Calculated properties

Within one-shot HSE06 on r²SCAN+rVV10 orbitals and geometries, a Pca2_1 Hf0.5Zr0.5O2 (010) slab in vacuum (2 cation layers) (polar axis c, Hf and Zr in alternate planes, bare) (remark: not checked against measurements; it may have no barrier to the lower form; only metastable; the k-mesh can miss a band edge) is found to have an electron affinity (mean of both faces) of 2.83 eV.